First-principles data

[LAK on r²SCAN geometries] amorphous 3:2:1 indium-gallium-zinc oxide, O atom (bonded to 1 In and 2 Ga; 3.03 Å from the defect) at an O vacancy (charge +2; the missing O was bonded to 1 In and 2 Ga; nearest metals In at 1.9 Å, Ga at 2.2 Å, Ga at 2.7 Å, Ga at 3.4 Å and Ga at 3.5 Å) (remark: such values missed their lab check; a learned potential made the glass; includes a lasting rearrangement of the glass): quadrupole coupling C_Q of ¹⁷O = 3.83 MHz
[r2SCAN] amorphous 3:1:1 indium-gallium-zinc oxide, O atom (bonded to 4 In; 3.54 Å from the defect) at an O vacancy (charge 0; the missing O was bonded to 4 In; nearest metals In at 1.8 Å, In at 2.1 Å, In at 2.4 Å, In at 2.6 Å and In at 3.8 Å) (remark: such values missed their lab check; a learned potential made the glass): quadrupole coupling C_Q of ¹⁷O = -1.88 MHz, field-gradient asymmetry η = 0.72
[r2SCAN] amorphous In-Ga-Zn oxide (In:Ga:Zn = 1:4:1), O atom (bonded to 3 Ga; to 1 In and 2 Ga without the defect; 2.40 Å from the defect) at an O vacancy holding two H (charge 0; as two H on metals; the missing O was bonded to 1 In, 1 Ga and 1 Zn; nearest metals Ga at 1.7 Å, Zn at 2.1 Å, In at 2.3 Å, Ga at 3.3 Å and Ga at 3.7 Å) (remark: such values missed their lab check; a learned potential made the glass): quadrupole coupling C_Q of ¹⁷O = 7.07 MHz, field-gradient asymmetry η = 0.11
[HSE06 on r²SCAN geometries] non-crystalline Ga-Zn oxide of metal composition Ga:Zn = 1:1, O atom (bonded to 2 Ga and 1 Zn; 3.21 Å from the defect) at an O vacancy holding one H (charge -1; as H on metal; the missing O was bonded to 2 Ga and 1 Zn; nearest metals Ga at 1.8 Å, Ga at 1.8 Å, Zn at 2.4 Å, Zn at 3.0 Å and Zn at 3.3 Å) (remark: such values missed their lab check; a learned potential made the glass; metals trap two of the electrons): quadrupole coupling C_Q of ¹⁷O = -3.35 MHz
[r2SCAN] amorphous In-Ga oxide (In:Ga = 1:2), O atom (neighbours Ga at 1.77 Å (which has 4 O), In at 2.13 Å (4 O), In at 2.14 Å (6 O); 2.95 Å from the defect) at an O vacancy (charge 0; the missing O was bonded to 3 Ga; nearest metals Ga at 1.5 Å, In at 2.2 Å, Ga at 2.8 Å, Ga at 2.9 Å and Ga at 3.4 Å) (remark: such values missed their lab check; a learned potential made the glass): quadrupole coupling C_Q of ¹⁷O = 4.40 MHz, field-gradient asymmetry η = 0.70
[LAK on r²SCAN geometries] non-crystalline Ga-Zn oxide of metal composition Ga:Zn = 1:5, O atom (bonded to 1 Ga and 3 Zn; 2.78 Å from the defect) (the higher in coupling of 2 such) at an O vacancy holding one H (charge -1; as H on metal; the missing O was bonded to 2 Ga and 1 Zn; nearest metals Ga at 1.6 Å, Zn at 2.0 Å, Ga at 2.9 Å, Zn at 3.0 Å and Zn at 3.3 Å) (remark: such values missed their lab check; a learned potential made the glass; metals trap two of the electrons, and in HSE06 such forms are almost never as stable as charge +1): quadrupole coupling C_Q of ¹⁷O = 2.70 MHz
[HSE06 on r²SCAN geometries] non-crystalline In-Zn oxide of metal composition In:Zn = 1:5, O atom (bonded to 2 In and 2 Zn at 2.06 to 2.22 Å), melt-quench model no. 5, without defects (remark: such values missed their lab check; a learned potential made the glass): quadrupole coupling C_Q of ¹⁷O = 3.93 MHz
[r2SCAN] non-crystalline In-Ga oxide of metal composition In:Ga = 1:1, O atom (bonded to 3 In and 1 Ga at 2.09 to 2.51 Å), melt-quench model no. 8, without defects (remark: such values missed their lab check; a learned potential made the glass): quadrupole coupling C_Q of ¹⁷O = -3.62 MHz, field-gradient asymmetry η = 0.24
[HSE06 on r²SCAN geometries] non-crystalline Ga-Zn oxide of metal composition Ga:Zn = 2:1, O atom (bonded to 2 Ga and 2 Zn at 1.83 to 2.22 Å), melt-quench model no. 3, without defects (remark: such values missed their lab check; a learned potential made the glass; the sign means little, as η is near 1): quadrupole coupling C_Q of ¹⁷O = -2.83 MHz
[HSE06 on r²SCAN geometries] non-crystalline In-Zn oxide of metal composition In:Zn = 5:1, O atom (bonded to 2 In and 1 Zn; 3.07 Å from the defect) at an O vacancy (charge 0; the missing O was bonded to 3 In; nearest metals In at 1.6 Å, In at 1.9 Å, In at 2.1 Å, In at 3.6 Å and In at 3.6 Å) (remark: such values missed their lab check; a learned potential made the glass): quadrupole coupling C_Q of ¹⁷O = 2.45 MHz
[HSE06 on r²SCAN geometries] amorphous In-Ga-Zn oxide (In:Ga:Zn = 1:2:1), O atom (bonded to 1 In, 1 Ga and 1 Zn at 1.82 to 2.11 Å), defect-free, quenched sample 8 (remark: such values missed their lab check; a learned potential made the glass): quadrupole coupling C_Q of ¹⁷O = 4.42 MHz
[r2SCAN] non-crystalline In-Zn oxide of metal composition In:Zn = 1:3, O atom (bonded to 1 In and 3 Zn; to 2 In and 2 Zn without the defect; 2.68 Å from the defect) at an O vacancy (charge +2; the missing O was bonded to 4 Zn; nearest metals Zn at 1.5 Å, Zn at 1.9 Å, Zn at 2.8 Å, Zn at 2.9 Å and Zn at 3.0 Å) (remark: such values missed their lab check; a learned potential made the glass; includes a lasting rearrangement of the glass): quadrupole coupling C_Q of ¹⁷O = -3.00 MHz, field-gradient asymmetry η = 0.44
[r2SCAN] amorphous Ga-Zn oxide (Ga:Zn = 5:1), O atom (bonded to 2 Ga and 1 Zn; to 3 Ga without the defect; 3.49 Å from the defect) at interstitial H (charge +1; as a hydroxyl; nearest metals Ga at 2.4 Å, Zn at 2.5 Å, Zn at 2.5 Å, Ga at 2.6 Å and Ga at 2.8 Å) (remark: such values missed their lab check; a learned potential made the glass): quadrupole coupling C_Q of ¹⁷O = 3.23 MHz, field-gradient asymmetry η = 0.47
[HSE06 on r²SCAN geometries] amorphous InGaZnO4, O atom (bonded to 1 In, 2 Ga and 1 Zn; to 2 Ga and 1 Zn without the defect; 2.47 Å from the defect) at an O vacancy with one H 2.2 Å away (charge -1; as H on metal; the missing O was bonded to 1 Ga and 2 Zn; the metals nearest to the vacant site are Zn at 1.6 Å, Ga at 1.7 Å, Zn at 1.7 Å, Zn at 2.7 Å and Zn at 3.3 Å) (remark: such values missed their lab check; a learned potential made the glass; it may ionize in a larger cell; metals trap two of the electrons, and in HSE06 such forms are almost never as stable as charge +1): quadrupole coupling C_Q of ¹⁷O = 4.49 MHz
[r2SCAN] non-crystalline In-Ga oxide of metal composition In:Ga = 1:5, O atom (bonded to 3 Ga at 1.88 to 1.90 Å) (the lower in coupling of 2 such), melt-quench model no. 7, without defects (remark: such values missed their lab check; a learned potential made the glass): quadrupole coupling C_Q of ¹⁷O = 5.06 MHz, field-gradient asymmetry η = 0.50
[r2SCAN] non-crystalline In-Zn oxide of metal composition In:Zn = 2:1, O atom (bonded to 3 In and 1 Zn; 3.97 Å from the defect) at interstitial H (charge -1; as a hydroxyl; nearest metals In at 2.4 Å, In at 2.5 Å, Zn at 2.6 Å, In at 2.7 Å and In at 2.8 Å) (remark: such values missed their lab check; a learned potential made the glass; it may ionize in a larger cell; metals trap two of the electrons, and in HSE06 such forms are almost never as stable as charge +1; includes a lasting rearrangement of the glass; the sign means little, as η is near 1): quadrupole coupling C_Q of ¹⁷O = 2.65 MHz, field-gradient asymmetry η = 0.95